Calculated properties

LC-ωPBE-D3(BJ)/SMD//B3LYP-D4 predicts that the attack of aqueous HF on SiH(SiH₃)₂–H (molecular model of Si) with Si–H bond rupture (cluster-continuum, 1 added explicit waters, etchant at 1 M, direct pathway without adduct intermediate) (remark: this method missed its lab check; the change with temperature is unreliable) has a log10(k_Eyring/s⁻¹) per bond at 80 °C with 1 mol/L etchant of -11.0.
ωB97M-V/SMD//B3LYP-D4 gives Hf–O bond cleavage of the Hf(OH)₃–OZr(OH)₃ cluster (a doped/mixed HfO₂ model) by HF₂⁻ in water (3 extra explicit H2O, [etchant] = 1 M, incoming ligand coordinates to the metal first) (remark: this method missed its lab check; the change with temperature is unreliable; the metal has fewer neighbors than in many solids, so may react far more easily than its film; the metal may hold too few waters; ωB97M-V's barriers on metals are below measured ones; forms with a further bridge, which can be much lower, were left out) a log10(k_Eyring/s⁻¹) per bond at 80 °C with 1 mol/L etchant of 4.7.
LC-ωPBE-D3(BJ)/SMD//B3LYP-D4 predicts that H₃PO₄-induced Si–O bond scission in Si(CH₃)(OH)₂–OSiH₃ (low-k OSG cluster model) in water (2 additional explicit H₂O, etchant at 1 mol L⁻¹, associative reaction path) (remark: this method missed its lab check; the change with temperature is unreliable) has a log10(k_Eyring/s⁻¹) per bond at 80 °C with 1 mol/L etchant of 0.4 and a log10(k_Eyring/s⁻¹) per bond at 160 °C with 1 mol/L etchant of 1.0.
PBE0-D3(BJ)/SMD//B3LYP-D4 predicts that the aqueous cleavage of the Si-O bond of Si(OH)3-OC(O)CH3 (a cluster model of deposited SiO2) by water (helped by H3PO4) (3 additional explicit H₂O, etchant at 1 mol L⁻¹, associative reaction path) (remark: this method missed its lab check; the change with temperature is unreliable) has a log10(k_Eyring/s⁻¹) per bond at 80 °C with 1 mol/L etchant of 5.2 and a log10(k_Eyring/s⁻¹) per bond at 160 °C with 1 mol/L etchant of 4.4.
ωB97M-V/C-PCM//B3LYP-D4 gives the aqueous Hf(OH)₂F-OHf(OH)₃ + H₂O₂ reaction (Hf–O cleaved, etchant O–O bond preserved, HfO₂ cluster model) (3 extra explicit H2O, [etchant] = 1 M, incoming ligand coordinates to the metal first) (remark: this method missed its lab check; the metal has fewer neighbors than in many solids, so may react far more easily than its film; the metal may hold too few waters; ωB97M-V's barriers on metals are below measured ones; forms with a further bridge, which can be much lower, were left out) a log10(k_Eyring/s⁻¹) per bond at 25 °C with 1 mol/L etchant of -0.4.
DLPNO-CCSD(T)/CBS//B3LYP-D4 plus ωB97M-V/SMD solvation gives Si–H bond cleavage in the silicon cluster model SiH(SiH₃)₂-H by OH⁻ in aqueous solution (2 additional explicit H₂O, etchant at 1 mol L⁻¹, associative reaction path) (remark: this method missed its lab check; the change with temperature is unreliable; rough, as its top isn't a saddle) a log10(k_Eyring/s⁻¹) per bond at 80 °C with 1 mol/L etchant of 2.2.
ωB97M-V/C-PCM//B3LYP-D4 predicts that the combined attack of HF(aq) and H₃O⁺(aq) that cleaves the Si–N bond in silicon nitride modeled as the cluster Si(NHSiH₃)₂(NH₂)-NH₂ (reactants plus 3 explicit H2O, preformed etchant complex conc. 1 M, associative mechanism) (remark: this method missed its lab check; the change with temperature is unreliable; rough, as its top isn't a saddle; ωB97M-V's Si-N barriers are far below those from measured etch rates) has a lg(k/s⁻¹) per bond from Eyring theory at 80 °C and c(preassociated etchant) = 1 mol/L of 9.0.
PBE0-D3(BJ)/SMD//B3LYP-D4 predicts that the neutral aqueous hydrolysis of SiH₂(OH)-H at the Si–H bond (associative reaction in pure water with 3 more waters included explicitly) (remark: this method missed its lab check; the change with temperature is unreliable) has a log10(k_Eyring/s⁻¹) per bond at 80 °C in pure water of -2.4 and a log10(k_Eyring/s⁻¹) per bond at 160 °C in pure water of -1.1.